Relaxed structures from a DFT study of these cases:
- an N vacancy with added 2 H near the interface of Si3N4 on the polar faces of GaN
- an N vacancy near the interface of Si3N4 on the polar faces of GaN

They can include metastable forms and reference structures, such as a clean host or a free molecule. Learned potentials proposed many of the starting structures, and made any amorphous part.

A periodic cell (Ga75H23N145Si50, charge -2, net moment 1 μB), relaxed in HSE06:
293
Lattice="11.4786 0 0 -0.4415 11.4701 0 -0.2932 -0.2245 23.9293" pbc="T T T"
H 7.24 10.281 0.019
N 10.166 1.217 0.428
N 0.034 6.624 0.523
N 9.179 4.396 0.671
N 1.687 0.422 0.846
N 6.988 1.949 0.799
N 3.832 2.704 0.833
N 0.76 3.556 0.825
N 6.13 4.967 0.76
N 2.17 8.847 0.833
N 10.539 9.625 0.786
N 4.301 11.075 0.774
N 3.057 5.765 0.867
N 8.302 7.349 0.921
N 5.264 8.067 0.897
N 7.415 10.388 1.005
Ga 8.736 2.481 1.255
Ga 9.23 10.964 1.322
Ga 0.4 1.667 1.36
Ga 5.689 3.155 1.41
Ga 10.947 4.865 1.411
Ga 4.75 6.251 1.422
Ga 1.782 7.019 1.365
Ga 10.136 7.828 1.351
Ga 0.842 10.173 1.394
Ga 6.532 0.258 1.458
Ga 3.373 0.89 1.459
Ga 2.578 4.077 1.469
Ga 7.847 5.551 1.457
Ga 3.917 9.325 1.502
Ga 6.997 8.602 1.568
N 0.354 1.73 3.336
N 8.79 2.491 3.266
N 10.967 4.818 3.328
N 1.696 7.079 3.346
N 10.107 7.835 3.309
N 9.215 10.927 3.297
N 6.534 0.177 3.408
N 3.476 0.933 3.405
N 5.648 3.242 3.364
N 2.566 3.992 3.408
N 7.871 5.536 3.374
N 4.812 6.308 3.386
N 3.914 9.349 3.419
N 0.822 10.111 3.361
N 7.002 8.599 3.467
Ga 1.681 0.44 3.994
Ga 10.088 1.226 3.995
Ga 7.011 1.98 3.968
Ga 3.895 2.721 4.033
Ga 0.797 3.498 4.007
Ga 9.212 4.251 3.978
Ga 6.094 5.012 4.015
Ga 3.022 5.796 3.994
Ga -0.048 6.584 4.007
Ga 8.353 7.321 4.019
Ga 2.125 8.848 4.033
Ga 10.533 9.641 3.971
Ga 7.459 10.409 4.028
Ga 5.236 8.069 4.078
Ga 4.344 11.142 4.067
N 7.003 1.965 5.936
N 9.22 4.252 5.923
N 6.093 5.008 5.947
N -0.053 6.564 5.945
N 10.54 9.651 5.919
N 1.688 0.449 5.963
N 10.092 1.211 5.958
N 3.892 2.727 5.979
N 0.806 3.504 5.963
N 3.023 5.796 5.957
N 8.351 7.316 5.955
N 5.247 8.079 6.014
N 2.141 8.861 5.98
N 7.458 10.382 5.983
N 4.344 11.14 6.008
Ga 7.87 5.513 6.532
Ga 6.563 0.184 6.615
Ga 3.446 0.949 6.629
Ga 0.378 1.723 6.632
Ga 8.759 2.477 6.591
Ga 5.665 3.22 6.595
Ga 2.573 4.015 6.611
Ga 10.972 4.785 6.603
Ga 4.785 6.285 6.621
Ga 1.71 7.073 6.611
Ga 10.126 7.875 6.561
Ga 7.03 8.588 6.624
Ga 3.908 9.35 6.636
Ga 0.816 10.142 6.629
Ga 9.223 10.898 6.62
N 7.83 5.485 8.441
N 8.747 2.479 8.544
N 5.643 3.195 8.541
N 10.161 7.94 8.471
N 6.553 0.158 8.57
N 3.445 0.947 8.581
N 0.387 1.732 8.605
N 2.567 4.017 8.57
N 10.97 4.805 8.558
N 4.785 6.278 8.567
N 1.714 7.084 8.552
N 7.069 8.556 8.596
N 3.924 9.33 8.574
N 0.838 10.149 8.597
N 9.224 10.906 8.577
Ga 9.178 4.293 9.133
Ga 8.436 7.235 9.078
Ga 10.083 1.226 9.197
Ga 6.981 1.951 9.196
Ga 3.874 2.731 9.222
Ga 0.813 3.529 9.249
Ga 6.097 4.974 9.163
Ga 3.006 5.801 9.219
Ga -0.075 6.632 9.174
Ga 5.278 8.056 9.207
Ga 2.15 8.852 9.236
Ga 7.463 10.369 9.218
Ga 4.322 11.123 9.191
Ga 1.704 0.443 9.293
Ga 10.562 9.677 9.286
H 9.135 6.683 10.397
H 7.309 6.886 11.014
N 10.056 1.27 11.137
N 9.144 4.323 11.064
N 5.999 4.856 11.11
N -0.103 6.714 11.094
N 5.299 8.066 11.133
N 4.261 11.092 11.128
N 6.961 1.947 11.168
N 3.822 2.727 11.178
N 0.788 3.571 11.243
N 2.986 5.824 11.165
N 2.162 8.846 11.195
N 7.419 10.449 11.165
N 1.707 0.45 11.276
N 10.608 9.823 11.319
Ga 10.908 4.937 11.629
Ga 6.46 0.142 11.724
Ga 8.743 2.549 11.704
Ga 7.72 5.505 11.702
Ga 4.798 6.262 11.706
Ga 9.874 8.045 11.74
Ga 7.25 8.554 11.746
Ga 0.338 1.742 11.842
Ga 5.586 3.139 11.782
Ga 1.638 7.078 11.822
Ga 3.962 9.267 11.755
Ga 9.135 11.012 11.829
Ga 3.467 0.947 11.871
Ga 2.574 4.074 11.918
Ga 0.939 10.118 12.003
H 0.2 1.558 13.391
H 3.777 1.114 13.465
N 6.087 -0.01 13.564
N 8.917 2.955 13.56
N 10.791 5.209 13.581
N 8.104 5.799 13.57
N 5.031 6.083 13.611
N 10.018 7.85 13.678
N 6.972 8.302 13.66
N 2.942 4.273 13.806
N 1.407 7.127 13.761
N 4.053 8.662 13.769
N 5.549 3.104 13.883
N 9.005 0.013 13.956
H -0.014 4.544 13.976
N 1.578 9.817 13.978
H 6.527 3.344 14.073
Si 9.153 4.585 14.052
Si 8.411 7.44 14.135
H 4.267 9.599 14.138
Si 5.493 7.6 14.201
Si -0.218 6.846 14.262
Si 4.547 4.636 14.356
H 0.44 2.668 14.451
Si 2.383 8.336 14.49
H 9.307 10.981 14.484
Si 5.574 1.315 14.579
Si 6.945 11.17 14.627
Si 8.812 1.714 14.717
N 0.547 3.399 15.159
N 7.232 1.367 15.294
Si 2.17 3.905 15.272
Si 0.892 10.595 15.259
N 1.511 0.803 15.513
N 9.197 4.347 15.726
N 10.668 10.647 15.681
N 4.641 0.451 15.917
N 10.086 1.844 15.91
N 3.353 2.731 15.855
N 5.678 7.63 15.922
N 8.46 7.83 15.87
N 6.579 10.167 15.94
N -0.388 6.774 16.023
N 4.695 4.817 16.093
Si 10.599 3.469 16.156
N 2.793 8.035 16.191
Si -0.112 0.808 16.275
Si 3.01 1.169 16.284
H 9.055 5.14 16.335
N 1.946 5.241 16.415
Si 7.028 8.571 16.429
Si 9.805 7.572 16.895
Si 4.368 7.921 16.912
N 1.283 10.034 16.906
Si 5.263 10.855 16.922
Si 4.525 3.327 16.98
H 6.394 2.027 17.052
Si 3.442 5.382 17.208
Si 0.487 5.742 17.154
Si -0.371 10.199 17.297
N 4.238 9.57 17.538
N 11.052 4.207 17.607
Si 2.503 9.159 17.598
N 5.679 2.34 17.715
H 6.809 6.048 17.84
N 2.582 1.346 17.93
N 10.304 8.908 17.936
N -0.156 0.315 17.998
N 9.4 6.427 18.096
N 4.058 6.685 18.109
N 6.841 0.113 18.177
N 3.5 3.992 18.208
N 7.077 8.758 18.151
H 2.034 0.608 18.341
N 0.601 6.735 18.591
H 8.733 2.137 18.658
Si 7.928 5.989 18.795
Si 2.673 2.719 18.939
Si 7.362 10.35 18.873
Si 10.053 3.884 19.042
Si 5.898 1.269 19.149
N 9.637 2.203 19.115
N 8.348 4.421 19.334
N 2.106 8.836 19.333
Si 10.358 0.682 19.413
Si 10.567 6.505 19.378
N 8.973 10.665 19.492
Si 10.105 9.291 19.633
Si 6.499 8.117 19.714
Si 4.273 6.267 19.824
Si 1.601 7.254 19.934
N 4.976 -0.075 19.951
N 1.3 3.023 19.959
N 3.814 2.28 20.121
N 10.926 4.966 20.071
N 5.422 4.894 20.175
N 7.494 6.851 20.246
N 2.562 5.85 20.271
N 9.893 7.769 20.316
N 4.894 7.915 20.27
N 6.635 9.745 20.312
N 6.394 2.474 20.357
Si 7.105 4.04 20.434
N 2.138 0.308 20.5
Si 1.12 4.647 20.609
N -0.029 9.883 20.583
Si 1.716 10.053 20.572
Si 3.771 0.719 20.801
Si 4.893 3.353 20.756
Si 4.781 9.733 20.797
Si 1.128 1.592 21.043
N 10.99 0.928 21.118
H -0.385 10.699 21.093
N 0.694 7.349 21.537
Si 8.689 7.364 21.467
H 0.149 8.209 21.492
N 3.138 9.879 21.662
Si 7.259 10.087 21.91
N 8.368 0.27 22.142
N 7.36 4.293 22.167
N 0.768 4.817 22.313
N 9.541 6.016 22.349
N 8.193 8.734 22.311
N 4.515 3.618 22.411
N 5.527 10.14 22.392
H 7.573 0.809 22.501
N 4.07 0.925 22.473
Si 9.815 1.239 22.506
N 1.674 2.293 22.525
N 10.12 3.021 22.511
H 5.483 6.097 22.559
Si -0.17 6.225 22.641
Si 8.967 4.383 22.833
Si 5.784 4.703 22.944
Si 3.421 2.392 23.045
Si 0.374 3.338 23.037
Si 4.051 10.816 22.959
H 1.935 8.627 23.743
H 10.182 9.391 23.696
H 7.955 7.282 23.843
H 5.01 7.897 23.809
